DFT results

Within DD-PBE0 on HSE06 geometries, interstitial nitrogen in zinc-blende BN (charge +1, spin 1, about D2d symmetry, nucleus: B with 4 N at 1.49 to 1.57 Å, 1.49 Å from the atom with the most spin, mean of 4 alike) is found to have a ¹¹B isotropic HFCC of 8.65 MHz, a dipolar hyperfine coupling T of ¹¹B (A∥ = a_iso + 2T) of 4.40 MHz, a CQ(¹¹B) of 1.12 MHz and an atomic spin population (Voronoi partitioning) of 0.032 electrons.

A boron dopant on a carbon site complexed with a boron dopant on a carbon site in 4H-SiC (4H polytype, charge -1, spin 1/2, on the quasi-cubic site of C and the quasi-cubic site of C, about Cs symmetry, nucleus: B with 4 Si at 1.92 to 1.96 Å, part of the defect and with the most spin, mean of 2 alike) was studied in r2SCAN on HSE06 geometries (remark: in a test radical the isotropic part was over 25% off the all-electron value), where its ¹¹B isotropic HFCC equals 35.7 MHz and its dipolar hyperfine coupling T of ¹¹B (A∥ = a_iso + 2T) equals 16.6 MHz.

Within DFT-HSE06, interstitial hydrogen complexed with a boron dopant on a silicon site in β-Si3N4 (charge -1, spin 1/2, about C1 symmetry, nucleus: B with 4 N at 1.60 to 1.62 Å, part of the defect, 2.94 Å from the atom with the most spin) (remark: this charge is never the stable one; in a test radical the isotropic part was over 25% off the all-electron value) is found to have a ¹¹B isotropic HFCC of -0.06 MHz and a dipolar hyperfine coupling T of ¹¹B (A∥ = a_iso + 2T) of 0.86 MHz.